We ran RPBE on the (010) face of Gd2Ni2In [Cmmm] and found that its Ead of H using RPBE is -0.663 eV, its RPBE adsorption energy of CO is -1.64 eV and its energy of adsorption of H minus that of CO using the Hammer–Hansen–Nørskov revised PBE (RPBE) functional is 0.98 eV.
When the (111) surface of MnFeCo2 [P4/mmm] (slab: large) is calculated with RPBE, the Ead of H using RPBE is -0.57 eV, the Ead of N using RPBE is -0.89 eV and the RPBE adsorption energy difference E_ads(H) − E_ads(N) is 0.32 eV.
When chalcopyrite GaAlAs2 is calculated with RPBE, the Ead of H using RPBE is 0.76 eV.
When the (110) face of Pt2Mo-type MoNi2 is calculated with RPBE, the Ead of H using RPBE is -0.56 eV, the RPBE adsorption energy of CH3 is 0.57 eV and the energy of adsorption of H minus that of CH3 using the Hammer–Hansen–Nørskov revised PBE (RPBE) functional is -1.13 eV.
We ran RPBE on the (100) face of IrHgIn3 [Pm-3m] and found that its Ead of H using RPBE is -0.55 eV.
We ran RPBE on the (11-21) face of hexagonal Pd2As and found that its Ead of H using RPBE is -0.18 eV, its RPBE adsorption energy of OH is 0.44 eV and its energy of adsorption of H minus that of OH using the Hammer–Hansen–Nørskov revised PBE (RPBE) functional is -0.63 eV.
When the (001) face of KCu9Si4 [I4/mcm] is calculated with RPBE, the Ead of H using RPBE is -0.10 eV, the RPBE adsorption energy of OH is -0.02 eV and the energy of adsorption of H minus that of OH using the Hammer–Hansen–Nørskov revised PBE (RPBE) functional is -0.08 eV.
When the (0001) face of Pd3Se4 [R-3m] is calculated with RPBE, the Ead of H using RPBE is 0.33 eV, the RPBE adsorption energy of OOH is 4.359 eV and the energy of adsorption of H minus that of OOH using the Hammer–Hansen–Nørskov revised PBE (RPBE) functional is -4.03 eV.